We ran PBEsol on orthorhombic UWB4 (uranium tungsten boride) (space group Cmmm, No. 65) (remark: doubtful) and found that its net magnetic moment μ is 0.11 μB/atom.
We ran M05-2X on monoclinic Cr2Ag2SbS6 (space group C2/m, No. 12) and found that its net magnetic moment μ is 0.45 μB/atom.